Calculations on a (100)-oriented surface of tetragonal KLiCrO$_4$ in I$\bar{4}$ (11.0 Å film) with DFT-HSE06 yield a mean distance to the nearest neighbour of 1.815 Å, a distance between the film's outermost nuclei of 9.177 Å and a shortest distance between two atoms of 1.613 Å. Calculations on HfNi4Al3 in R-3m with DFT-r2SCAN yield a density of states within about 0.4 eV of the Fermi level of 0.501 states/eV per atom. Calculations on a $\mathrm{Zr_{Ga}}$ center in cubic GaSb (1 in 16) with DFT-r2SCAN yield a lattice constant a of 6.172 Å, a mean distance from the doped site to its 4 nearest neighbours of 2.816 Å and a change in volume per atom of 2.000 %. Calculations on a (110)-oriented surface of tetragonal VCo$_3$Ga$_2$ in P4/mmm (5.7 Å film) with DFT-r2SCAN (remark: doubtful) yield a mean distance to the nearest neighbour of 2.430 Å, a distance between the film's outermost nuclei of 4.291 Å and a shortest distance between two atoms of 2.367 Å.